r2SCAN gives AlHf$_2$N (space group R$\bar{3}$m) a Hf 5d orbital occupancy per atom of 2.8, a centre of gravity of the occupied Hf 5d states with respect to the Fermi energy of -3.23 eV, an Al 3p orbital occupancy per atom of 2.2, a centre of gravity of the occupied Al 3p states with respect to the Fermi energy of -3.13 eV, a N 2p orbital occupancy per atom of 4.0 and a centre of gravity of the occupied N 2p states with respect to the Fermi energy of -5.96 eV. r²SCAN+rVV10 predicts that C$_{19}$H$_{13}$BrO (space group P$\bar{1}$) has a Br 4p orbital occupancy per atom of 5.0 and a normalized first moment of the occupied Br 4p projected density of states about the VBM of -2.57 eV. r2SCAN gives F$_6$OsTl (space group R$\bar{3}$m) a Tl 6s orbital occupancy per atom of 2.0, a normalized first moment of the occupied Tl 6s projected density of states about the VBM of -2.48 eV, a Tl 6p orbital occupancy per atom of 0.3, a normalized first moment of the occupied Tl 6p projected density of states about the VBM of -4.00 eV, an Os 5d orbital occupancy per atom of 5.0 and a normalized first moment of the occupied Os 5d projected density of states about the VBM of -4.38 eV. r2SCAN gives Al$_2$Ni$_2$Si (space group P$\bar{3}$m1) a Ni 3d orbital occupancy per atom of 8.9, a centre of gravity of the occupied Ni 3d states with respect to the Fermi energy of -3.06 eV, an Al 3p orbital occupancy per atom of 2.3, a centre of gravity of the occupied Al 3p states with respect to the Fermi energy of -4.56 eV, a Si 3p orbital occupancy per atom of 2.9 and a centre of gravity of the occupied Si 3p states with respect to the Fermi energy of -5.04 eV.